First-principles data

formula; case; functional; remark; energy of the lowest-energy bound state located relative to the separated reactants [eV]
α-AlF3(01-12) with one extra AlF3 formula unit; ligand transfer F* + Al(NMe2)3 → NMe2* + AlF(NMe2)2, which hands NMe2 to the added Al atom (originally bonded to 5 F), 1.92 nm^2 surface supercell; ωB97M-V//r²SCAN+rVV10; not checked against measurements; -3.00
LaF3 (0001); ligand transfer F* + HI → I* + HF, which hands I to a top La atom (originally bonded to 9 F), 1.33 nm^2 surface supercell; RPBE//r²SCAN+rVV10; not checked against measurements; -0.09